{"compound": "FeB4", "space_group": "Pnnm", "method": "SevenNet-l3i5 (machine-learned potential)", "energy of formation [eV per atom]": -0.20}
{"compound": "triclinic HgZnSnSe3S", "space_group": "P1, triclinic", "method": "PBEsol", "energy of formation [eV per atom]": -0.40}
{"compound": "MgZn2S3", "space_group": "P3m1", "system": "neutral Zn vacancy (site 2 of 2), 24-atom cell, from the pure elements", "method": "PBEsol", "defect formation energy [eV]": 4.32}
{"compound": "rhombohedral MoPBr", "space_group": "R3m, rhombohedral", "system": "free-standing 2D crystal, 2 layers", "method": "PBE+D3(BJ)", "remark": "doubtful", "work function [eV]": 3.51}
{"compound": "BaCO3", "space_group": "C2/m", "system": "(100) surface, 10.1 Å film", "method": "PBE", "electron affinity [eV]": 1.37}
{"compound": "rhombohedral Mg2AlNbO6", "space_group": "R3, rhombohedral", "system": "neutral V_Al, 40-atom cell, from the pure elements", "method": "LDA", "defect formation energy [eV]": 12.23}
{"compound": "monoclinic LiBiCl4", "space_group": "C2/m, monoclinic", "system": "free-standing 2D crystal, 1 layer", "method": "PBE+D3", "ionization potential [eV]": 7.22}
{"compound": "hexagonal lithium phosphide", "system": "S_P, 1 in 6", "method": "r²SCAN", "remark": "doubtful", "substitution energy [eV]": -0.39}
{"compound": "cubic SnSi3C4", "space_group": "P-43m, cubic", "method": "PBEsol", "remark": "doubtful: it includes the strain energy of another functional's geometry", "energy of mixing from SiC and SnC in the F-43m structure [meV/atom]": 90.74}
{"compound": "hexagonal La2PtZnGe2", "space_group": "P-6m2, hexagonal", "system": "neutral V_La, 24-atom cell", "method": "AM05", "density of states within about 0.4 eV of the Fermi level [states/eV per atom]": 0.617}
{"compound": "rhombohedral MnFeP2Te6", "space_group": "R3, rhombohedral", "system": "free-standing 2D crystal, 2 layers", "method": "rVV10", "work function [eV]": 4.68}
{"compound": "hexagonal TaInS2(11-20)", "space_group": "P-6m2, hexagonal", "system": "6.6 Å film", "method": "PBEsol", "surface energy [J/m²]": 1.22}
{"compound": "tetragonal platinum dibismuthide(100)", "space_group": "I4/mmm, tetragonal", "system": "6.8 Å film", "method": "PBEsol", "mean distance to the nearest neighbour [Å]": 2.770, "distance between the film's outermost nuclei [Å]": 4.681, "shortest distance between two atoms [Å]": 2.724}
{"compound": "CdZnS2", "system": "slab model of the (11-20) surface, about 8 Å thick (on the ordered crystal's own axes), with Se for the outermost S", "method": "HSE06@PBE", "computed band gap [eV]": 3.13}
{"compound": "AuSe", "system": "(010) film, about 8 Å thick", "method": "PBEsol", "work function [eV]": 5.00}
{"compound": "CoPdNi", "space_group": "P3m1", "system": "(11-20) surface, 3.9 Å film", "method": "PBEsol", "net moment [μB per atom]": 1.02}